Within HSE06, an added Cl atom (bonded to 2 Al at 2.36 to 2.42 Å with an angle of 109°; 0.3 Å into the amorphous Al2O3 from the interface) at an O vacancy with added 2 Cl (charge 0; 0.4 Å into the amorphous InGaZnO4 from the interface) in a stack of amorphous Al2O3 on amorphous InGaZnO4 (remark: one small model of the interface; includes a wider rearrangement of the stack) is found to have an IAO-derived net atomic charge q(Cl) in the ground state of -0.17 e.